formula  space group  theory  reflectivity at 450 nm [%]  reflectivity at 550 nm [%]  reflectivity at 633 nm [%]  reflectivity at 650 nm [%]
CeFe4Al8  I4/mmm  DFT-r2SCAN  50  52  55  55
omega-Fe  -  DFT-r2SCAN  57  55  56  55
BaNiAgP  P4/nmm  DFT-r2SCAN  42  45  44  46
Ca$_2$La$_3$Rh$_2$  C2/m, monoclinic  DFT-r2SCAN  47  49  55  56
V$_5$Pt  C2/m, monoclinic  DFT-r2SCAN  56  58  64  65
Y$_3$SnN  Pm$\bar{3}$m, cubic  DFT-r2SCAN  40  24  42  44
CuAu2  C2/m  DFT-r2SCAN  51  61  71  74
Er$_2$FeSi$_2$  C2/m, monoclinic  DFT-r2SCAN  43  46  50  50
ZrNb  Pmmn, orthorhombic  DFT-r2SCAN  54  56  61  63
Sc$_3$Hf$_4$ZrN$_8$  R$\bar{3}$m, rhombohedral  DFT-r2SCAN  10  89  93  93
YbBO2(OH)  P21/c  DFT-r2SCAN  9  12  13  16
La$_2$Zn$_7$Al  P$\bar{4}$m2, tetragonal  DFT-r2SCAN  57  54  55  55